Calculated properties

At the DFT-PBEsol level, PbSrTi2O6 (Amm2) shows an electron effective mass of 0.71 m_e. According to DFT (LDA), SnMoO5 (P21/m) (+0.8% biaxial strain in the (001) plane) (remark: doubtful: the k-points may have missed a band edge, or a crossing of bands) has an electron effective mass of 2.88 m_e. At the PBE+D3(BJ) level, InGaAl2Se6 (Pm) shows an electron effective mass of 0.21 m_e. At the DFT-PBEsol level, tetragonal F4HgK2 (I4/mmm) shows an electron effective mass of 0.68 m_e. According to DFT-PBE, Ga3AlP4 (R3m) (+2.4% biaxial strain in the (0001) plane) has an electron effective mass of 0.19 m_e. According to r²SCAN+rVV10, cadmium thiochromite thiospinel has an electron effective mass of 0.30 m_e. According to DFT-PBEsol, monoclinic ordered Zr0.25Ti0.75O2 (Cm) ((010) plane strained biaxially by -3%) has an electron effective mass of 0.61 m_e. At the r²SCAN+D3(BJ) level, trigonal ordered CuIn0.5Al0.5S2 (P-3m1) shows an electron effective mass of 0.34 m_e. At the DFT-PBEsol level, monoclinic Cd4S6Si (Cc) (+1.8% [010]/[100] shear strain) shows an electron effective mass of 0.18 m_e. According to PBEsol+U, MgTiO3 (P4mm) has an electron effective mass of 0.49 m_e. At the DFT-PBE level, alpha-Sr3P2O8 (R-3m) shows an electron effective mass of 0.45 m_e. At the LAK level, rhombohedral N8Si3Zr3 (R3) (uniaxially strained by +1% along [0001]) shows an electron effective mass of 1.01 m_e. According to DFT (LDA), half-Heusler yttrium platinum antimonide ((001) plane strained biaxially by -2%) has an electron effective mass of 0.05 m_e. According to DFT-PBE, trigonal Al3As2Sb (P3m1) (with the lattice vectors of Ga3As2Sb) has an electron effective mass of 0.09 m_e. According to DFT-PBE, ZrSiC2 (P63mc) has an electron effective mass of 0.24 m_e. According to r²SCAN+D3(BJ)-ATM, orthorhombic ordered Mg0.4Cd0.2Zn0.4Se (Imm2) has an electron effective mass of 0.16 m_e. At the PBE+D3(BJ) level, monoclinic zirconium chloride (P2/c) (remark: doubtful) shows an electron effective mass of 3.06 m_e. At the DFT-PBEsol level, trigonal C2GaV (P3m1) (uniaxially strained by -2.25% along [0001]) shows an electron effective mass of 5.52 m_e. According to DFT-r2SCAN, orthorhombic ordered Sn0.5Ge0.25Si0.25O2 (Cmm2) has an electron effective mass of 0.26 m_e. At the PBE+U level, tetragonal Ag2La2O10Zr3 (I4/mmm) shows an electron effective mass of 0.62 m_e. At the DFT-r2SCAN level, rhombohedral Be2S4SeZn3 (R3m) (uniaxially strained by +0.8% along [11-20]) shows an electron effective mass of 0.43 m_e. According to DFT-r2SCAN, rhombohedral ordered Zn0.5Cd0.5Ga0.5In1.5O4 (R3m) has an electron effective mass of 0.21 m_e. According to PBE+D3(BJ), rhombohedral gallium monosulfide (R3m) has an electron effective mass of 0.43 m_e. According to SCAN, TaVO5 (Pmn21) (on the lattice of TaNbO5) has an electron effective mass of 6.95 m_e.